{"formula": "Heusler Co2TaGa", "xc": "r2SCAN+rVV10", "total magnetic moment per atom [Bohr magnetons per atom]": 0.50}
{"formula": "Ba2ScIrO6", "sg": "Fm-3m, No. 225", "case": "neutral O monovacancy (VO), O-rich regime", "xc": "r²SCAN", "formation energy E_f [eV]": 3.81}
{"formula": "Rh2Ge3 (10-10)", "sg": "P63/mmc, No. 194", "xc": "r²SCAN", "E_surf [J/m^2]": 1.09}
{"formula": "SnGeO4", "sg": "Cmmm", "xc": "r²SCAN", "self-trapped hole level depth [eV]": 1.43, "self-trapping energy of the hole polaron [eV]": 0.302}
{"formula": "RhSi", "sg": "P21/c", "case": "(001) surface", "xc": "r²SCAN", "WF [eV]": 4.61}
{"formula": "PrRhBr", "sg": "P-3m1, No. 164", "xc": "r2SCAN+rVV10", "V/N [Å³ per atom]": 27.9}
{"formula": "AuSi", "sg": "Cmcm", "case": "compare: mixture", "xc": "PBEsol against the same mixture relaxed again", "PBEsol energy relative to the mixture of competing phases [meV/atom]": -26}
{"formula": "VAl31Bi16Sb16", "sg": "C2, No. 5", "xc": "r2SCAN+rVV10", "formation energy [eV/atom]": -0.08}
{"formula": "C4H4I2", "sg": "P-1, No. 2", "xc": "r2SCAN+rVV10", "formation energy [eV/atom]": 0.17}
{"formula": "LuNiGa2", "sg": "Cmcm, No. 63", "xc": "r²SCAN", "total magnetic moment per atom [Bohr magnetons per atom]": 0.00}
{"formula": "orthorhombic perovskite SrZrO3 (001)", "sg": "Pnma, No. 62", "xc": "GGA-PBEsol", "E_surf [J/m^2]": 1.22}
{"formula": "In26RuN27", "sg": "F-43m, No. 216", "xc": "HSE", "theoretical electronic band gap [eV]": 0.00}